Calculated properties

| Compound | Space group | Case | Functional | Remark | Result |
|---|---|---|---|---|---|
| BaCu4P2 | C2/m, no. 12 | - | LDA | - | volume 16.2 Å³ per atom |
| infinite-layer barium cuprate | - | F incorporated on the O sublattice (FO), 1/16 substitution | optB88-vdW | - | density of states within about 0.4 eV of the Fermi level 0.236 states/eV per atom |
| vanadium pentoxide (V2O5) | P-1, no. 2 | Lu incorporated on the vanadium sublattice (Lu(V)) (5-fold site), 1/8 substitution | rVV10 | doubtful | substitution energy 1.21 eV |
| PdZn8 (100) surface | I4/mmm, no. 139 | film thickness 8.1 Å | LDA | - | work function 3.76 eV |